{"formula": "Cu3Au-type Zn₃Mn", "case": "using the TiZn₃ cell parameters", "xc": "DFT-PBE", "near-Fermi-level density of states (DOS, window half-width ≈ 0.2 eV) [states/eV per atom]": 0.612, "average electron speed at the Fermi level [10⁵ m/s]": 5.298, "DOS spin polarization near EF [%]": -43.36, "highest spin magnetic moment among all atomic sites [μ_B]": 3.157, "measured": "unstrained Zn3Mn (α): ordered moment 2.5 μB (for Mn, neutron diffraction)"}
{"formula": "FePtNi6", "sg": "Fm-3m", "case": "-1.5% uniaxial strain along [111]", "xc": "DFT-PBEsol", "near-Fermi-level density of states (DOS, window half-width ≈ 0.2 eV) [states/eV per atom]": 1.136, "DOS spin polarization near EF [%]": -67.70, "highest spin magnetic moment among all atomic sites [μ_B]": 2.958, "E_strain [meV per atom]": 2.956, "uniaxial stress (+ tensile, − compressive) [GPa]": -5.619}
{"formula": "ZnCTe2", "sg": "R3m", "xc": "DFT (LDA)", "near-Fermi-level density of states (DOS, window half-width ≈ 0.2 eV) [states/eV per atom]": 0.343, "average electron speed at the Fermi level [10⁵ m/s]": 4.469}
{"formula": "HfFe₂BaO₆", "sg": "R32", "xc": "DFT-PBEsol", "near-Fermi-level density of states (DOS, window half-width ≈ 0.2 eV) [states/eV per atom]": 0.442, "DOS spin polarization near EF [%]": -63.79, "highest spin magnetic moment among all atomic sites [μ_B]": 2.647}